DFT results

Within DFT (r2SCAN), interstitial H in Mo3Ge2Si4 (P4/nmm) is found to have a binding energy of a single interstitial H atom of -0.67 eV, a relaxation volume of one H interstitial of 2.6 Å3 and a change in total magnetic moment of the cell on adding one H atom of 0.00 Bohr magnetons. Within DFT (r2SCAN), interstitial H in Ti12Co14Al33 (R3m) is found to have a binding energy of a single interstitial H atom of 0.32 eV, a relaxation volume of one H interstitial of 0.8 Å3 and a change in total magnetic moment of the cell on adding one H atom of 0.44 Bohr magnetons. H_i in La4Os12Ir3As49 (R-3) was studied in DFT (r2SCAN), where its binding energy of a single interstitial H atom equals -1.16 eV, its relaxation volume of one H interstitial equals 4.8 Å3 and its change in total magnetic moment of the cell on adding one H atom equals 0.00 Bohr magnetons. Interstitial H in Sc7ZrAs8 (Fm-3m) was studied in DFT (r2SCAN), where its binding energy of a single interstitial H atom equals -1.17 eV, its relaxation volume of one H interstitial equals 3.0 Å3 and its change in total magnetic moment of the cell on adding one H atom equals 0.00 Bohr magnetons.